First-principles data

Formula  Space group  Case  Method  Remark  Result
GaAl6P4As3  R3m, No. 160  under biaxial strain of -2% in the (11-20) plane  DFT-PBEsol  -  strain component in the direction normal to (11-20) 1.383 %
ordered Zn0.5Hg0.5Se  Cmmm, No. 65  -  PET-MAD-S 1.6 (machine-learned potential)  -  highest zone-center phonon frequency of the computed cell 212.1 cm-1; energy relative to the composition-weighted average of HgSe and ZnSe in their P42/mnm forms 16.18 meV/atom
AgAuS  P21/m, No. 11  under biaxial strain of -2% in the (100) plane  rVV10  without LO-TO splitting  highest phonon wavenumber at q = 0 (without LO–TO splitting) 292 cm-1
VZr2Se6  P-31m, No. 162  -  BEEF-vdW  -  volume 25.9 Å3/atom
Pd5InSb  P4/mmm, No. 123  -  PET-OMat-S (machine-learned potential)  -  bulk modulus B0 132 GPa
Ga7As5Sb2  I-4m2, No. 119  lattice fixed to that of Al7As5Sb2  hybrid DFT (HSE06)  -  theoretical Eg (direct) 0.803 eV
CaZnGa2Al  I-4m2, No. 119  under biaxial strain of -1.5% in the (001) plane  hybrid DFT (HSE06)  -  lowest Γ-point phonon frequency excluding acoustic modes (imaginary reported as negative) 96.81 cm-1
NaCrTiS4  Cm, No. 8  at 2.5 GPa  DFT-PBEsol  -  volume 18.6 Å3/atom